## Li2ZnBr4 (I-4)
optB88-vdW results
elastic stiffness c44: 11.46 GPa
highest Γ-point phonon frequency of the simulation cell: 342.8 1/cm
Poisson's ratio ν_H in the Hill approximation: 0.312
speed of sound (longitudinal, polycrystalline): 2.853 km s⁻¹
aggregate shear-wave velocity V_S: 1.490 km s⁻¹
θ_D from the mean sound velocity: 166.2 K

## InAl2P3 (I-4m2)
PET-OMAD-S (machine-learned potential) results
elastic stiffness c44: 46.66 GPa
Poisson's ratio ν_H in the Hill approximation: 0.296
Vickers hardness predicted by an empirical model: 5.458 GPa
speed of sound (longitudinal, polycrystalline): 6.152 km s⁻¹
aggregate shear-wave velocity V_S: 3.312 km s⁻¹
θ_D from the mean sound velocity: 393.0 K

## Zr2Ti2PbSb (I4mm)
PET-OMAD-S (machine-learned potential) results
elastic stiffness c44: 38.22 GPa
Poisson's ratio ν_H in the Hill approximation: 0.346
speed of sound (longitudinal, polycrystalline): 4.406 km s⁻¹
aggregate shear-wave velocity V_S: 2.140 km s⁻¹
θ_D from the mean sound velocity: 261.6 K

## Zr2PdIn (P4/mmm)
SevenNet-l3i5 (machine-learned potential) results
elastic stiffness c44: 30.67 GPa
Poisson's ratio ν_H in the Hill approximation: 0.338
speed of sound (longitudinal, polycrystalline): 3.791 km s⁻¹
aggregate shear-wave velocity V_S: 1.874 km s⁻¹
θ_D from the mean sound velocity: 227.3 K

## Pt3Au2 (P-3m1)
PET-OMAD-S (machine-learned potential) results
elastic stiffness c44: 18.34 GPa
Poisson's ratio ν_H in the Hill approximation: 0.414
speed of sound (longitudinal, polycrystalline): 3.696 km s⁻¹
aggregate shear-wave velocity V_S: 1.419 km s⁻¹
θ_D from the mean sound velocity: 191.0 K

## Ta2W4Ti (R-3m)
PET-MAD-S 1.6 (machine-learned potential) results
elastic stiffness c44: 69.47 GPa
Poisson's ratio ν_H in the Hill approximation: 0.325
speed of sound (longitudinal, polycrystalline): 4.195 km s⁻¹
aggregate shear-wave velocity V_S: 2.136 km s⁻¹
θ_D from the mean sound velocity: 279.8 K

## TiPtSi (P-62m)
PBEsol results
elastic stiffness c44: 110.2 GPa
Poisson's ratio ν_H in the Hill approximation: 0.289
speed of sound (longitudinal, polycrystalline): 5.744 km s⁻¹
aggregate shear-wave velocity V_S: 3.130 km s⁻¹
θ_D from the mean sound velocity: 425.3 K

## Cd7S5Te2 (R3m)
PET-MAD-S 1.6 (machine-learned potential) results
elastic stiffness c44: 13.61 GPa
Poisson's ratio ν_H in the Hill approximation: 0.362
speed of sound (longitudinal, polycrystalline): 3.780 km s⁻¹
aggregate shear-wave velocity V_S: 1.756 km s⁻¹
θ_D from the mean sound velocity: 194.1 K